crystal, symmetry, case, theory, remark, result, expt.
MnS2 (manganese sulfide), #205, spin-unpolarized, PBEsol, "doubtful: the average over energy may be far from the value at the Fermi level itself, and can even change the other way", DOS near EF (about ±0.4 eV) 1.402 states/eV per atom, -
Li4TaBiNb2O12, R3, "+3% uniaxial strain along [0001], other dimensions held", optB88-vdW, -, "calculated direct gap Eg,dir 1.909 eV", -
Cs6AuCuO2 (cesium gold copper oxide), #187, ε_biax = +0.5% in the (0001) plane, PBEsol, -, "calculated direct gap Eg,dir 1.552 eV", -
rock salt AlN, -, -, r2SCAN, -, Hill-averaged shear modulus GH 243.4 GPa; isotropic Young's modulus in the Voigt–Reuss–Hill (VRH) scheme 565.4 GPa; elastic stiffness constant C11 476.4 GPa; elastic stiffness constant C12 179.4 GPa; elastic stiffness constant C44 339.0 GPa, "AlN (P63mc): shear modulus 126 GPa (ceramic, hot-pressed), Young's modulus 345 GPa (298 K)"
Au4Co2Pd3Sb3, P3m1, -, MACE-MPA-0 (machine-learned potential), -, cell volume per atom 20.2 Å^3/atom, -
CuInO2 (copper indium oxide), #99, -, WC, -, DOS near EF (about ±0.2 eV) 0.353 states/eV per atom; mean magnitude of the group velocity on the Fermi surface 4.982 10⁵ m/s, -
Cr4OS3Br4, #25, -, LDA, -, cell volume per atom 20.0 Å^3/atom, -
ordered Ta0.75Nb0.25C, #166, ε_biax = -1.5% in the (0001) plane, LDA, doubtful, strain-induced change in total energy 10.06 meV per atom, -
Ta-V-W compound Ta3V8W, #160, ε_biax = -1.2% in the (0001) plane, PBE, -, cell volume per atom 14.7 Å^3/atom, -
marcasite-type OsAs2, -, ε_biax = +0.5% in the (010) plane, PBEsol, -, longest Os bond length in the first coordination shell 2.490 angstrom; out-of-plane strain normal to (010) -0.197 %, -
BiFe2AlO6 (bismuth iron aluminum oxide), #146, [1-100]–[0001] shear strain: +2.4%, PBE, -, largest on-site spin moment 3.709 Bohr magnetons; strain-induced change in total energy 1.063 meV per atom; shear stress τ 1.250 GPa, -
Zr3Si3N8, #174, -, PBE, -, directionally averaged hole effective mass (harmonic mean) 3.748 m₀, -
ordered W0.5Mo0.5Al5, #149, uniaxially strained by -1.5% along [11-20], PBE, -, lattice parameter a 4.909 angstrom; unit-cell parameter c 8.908 angstrom; density 4.955 g/cm³; average nearest-neighbor distance 2.752 angstrom; minimum first-shell distance around Mo 2.747 angstrom; longest Mo bond length in the first coordination shell 2.852 angstrom, -
V5ZrCN5, #156, -, r2SCAN, -, DOS near EF (about ±0.4 eV) 0.413 states/eV per atom, -
LaPt5, P6/mmm, +5.4% shear strain between [1-100] and [11-20], r2SCAN, -, calculated energy band gap 0.00 eV, "unstrained LaPt5 (CaCu5 type, P6/mmm): band gap 0 eV (a metal, no gap)"
Ca3ZnO4 (calcium zinc oxide), #166, -, PBE, -, ΔHf -2.52 eV/atom, -